Simulation summary

## HfCrAl5 (P4/mmm)
r2SCAN results
Cr quadrupolar coupling magnitude: 1.73 MHz
Cr NQR frequency ν_NQR (highest line): 0.867 MHz